SbAlCl6 (C2/m, #12) by HSE06+D3 → theoretical min. direct gap 4.613 eV
Ca4Cu8GaGeAs6 (I-42m, #121) by PET-OMAD-S (machine-learned potential) → polycrystalline shear modulus in the Voigt-Reuss-Hill approximation 34.05 GPa, modulus of elasticity (Hill average) 89.60 GPa, elastic tensor component C11 120.6 GPa, elastic tensor component C12 54.06 GPa, elastic tensor component C13 59.03 GPa, elastic tensor component C33 148.2 GPa
W2CoPt (Pmmm) by MACE-MPA-0 (machine-learned potential) → formation energy -0.1 eV atom⁻¹
HfMoSe4 (P-3m1, #164) by PBEsol+DMFT → largest paramagnetic-state d-shell local moment at long times 0.342 μ_B, maximum equal-time d-shell moment 1.905 μ_B, quasiparticle mass renormalisation 1.239